Crystal; Symmetry; System; Functional; Remark; Result
tetrapotassium cadmium hexachloride; R-3c; neutral interstitial cadmium (Cd_i), 44-atom cell, chemical potentials of the pure elements; r2SCAN; -; E_f 2.17 eV
In6NP5; Pmm2; neutral interstitial nitrogen (N_i), supercell of 24 atoms; LDA; doubtful: the moment doesn't fit the electron count, so bands are partly filled on this k-mesh; "total magnetic moment per cell 1.111 Bohr magnetons; largest single-site spin moment (m_max) 0.384 Bohr magnetons"
Ti2WTa2C5 (titanium tungsten tantalum carbide); R-3m; neutral tantalum monovacancy (V_Ta), 40-atom cell, chemical potentials of the pure elements; PET-OMat-S (machine-learned potential); -; E_f 4.51 eV
Ta3AlC2 (tantalum aluminum carbide); P6_3/mmc; mercury dopant on an aluminum site (Hg_Al), dopant: Hg, 12.5%; PBEsol; -; DOS within ~0.4 eV of EF 0.250 states/eV per atom
ZrPdSi (zirconium palladium silicide); P-62m; (10-10) surface, slab thickness = 5.7 Å; PBEsol; -; DOS within ~0.2 eV of EF 0.960 states/eV per atom
La3CuSiSe7; P6_3; arsenic dopant on a selenium site (As_Se) (site 2 of 3), substitution level 1/14; r2SCAN; -; "cell length a 10.79 Å; unit cell dimension c 6.120 Å; mean separation between the doped site and its nearest neighbour (NN) 2.345 Å; relative change in volume per atom -0.025 %"
ScInGaN3 (scandium indium gallium nitride); C2; neutral antisite scandium on the indium sublattice (Sc_In) (site 1 of 2), supercell of 36 atoms; HSE06; -; "calculated max. energy gap near EF 3.118 eV; calculated energy of the lowest unoccupied state relative to the highest occupied state 3.118 eV"
manganese monoboride; Cmcm; -; LDA; -; "DOS within ~0.2 eV of EF 0.697 states/eV per atom; Fermi-surface average of vF 2.573 10⁵ m/s; spin polarisation near the Fermi level 24.49 %; largest single-site spin moment (m_max) 1.655 Bohr magnetons"
W2Ir9Pd intermetallic; P4/mmm; -; r2SCAN; -; DOS within ~0.4 eV of EF 0.624 states/eV per atom
MgLu2TiO6 (magnesium lutetium titanium oxide); R-3; (11-20) surface, slab thickness = 8.1 Å; r2SCAN+rVV10; -; E_vac − E_VBM 6.41 eV
Nb3Si2 (niobium silicide); P4/mbm; gold dopant on a silicon site (Au_Si), substitution level 1/12; HSEsol; -; DOS within ~0.4 eV of EF 0.381 states/eV per atom
Rh3Pt7 intermetallic; C2/m; -; PBEsol; without LO-TO splitting; ω_max(Γ) 214 cm⁻¹